DFT results

Within vdW-DF3-opt1, Hf3ZrP4O2 (Amm2) is found to have a N(E) within ~0.2 eV of E_F of 0.156 states/eV per atom.